Simulation summary

We ran PBE on the (112̄0) surface plane of h-BN-type magnesium oxide (5.3-Å-thick slab) and found that its mean distance to the nearest neighbour is 1.992 Å, its distance between the film's outermost nuclei is 3.517 Å and its shortest distance between two atoms is 1.982 Å.